Simulation summary

formula; symmetry; theory; result
Ga2Al3Sb5; R3m; r2SCAN meta-GGA; "lowest q = 0 optical phonon frequency ν_opt (minus sign if imaginary) 36.98 1/cm; directionally averaged lattice thermal conductivity κL at 300 K 34.98 W m⁻¹ K⁻¹; lattice thermal conductivity perpendicular to the c axis at 300 K 38.89 W m⁻¹ K⁻¹; lattice thermal conductivity in the c direction at 300 K 27.17 W m⁻¹ K⁻¹; average κL at 300 K (isotopically pure) 35.76 W m⁻¹ K⁻¹"
Na2MgSiTe4; I-4; DFT (PBEsol); "lowest q = 0 optical phonon frequency ν_opt (minus sign if imaginary) 29.08 1/cm; direction-averaged optical dielectric constant 6.156; orientationally averaged refractive index in the long-wavelength limit 2.481"
ZnRuAs; P-62m; MACE-MPA-0 (machine-learned potential); lowest q = 0 optical phonon frequency ν_opt (minus sign if imaginary) 41.31 1/cm
Li2AgAuHfS4; I222; PET-OMAD-S+D3(BJ) (machine-learned potential); lowest q = 0 optical phonon frequency ν_opt (minus sign if imaginary) -38.94 1/cm